Calculations on MgHfRh4Zn2 (P4/mmm) (P4/mmm ordering, 33% unlike pairs) with DFT-r2SCAN yield an a of 4.378 angstrom, a length of lattice vector c of 6.057 angstrom, a calculated density of 10.66 g/cm3 and an average nearest-neighbor distance ⟨dNN⟩ of 2.642 angstrom.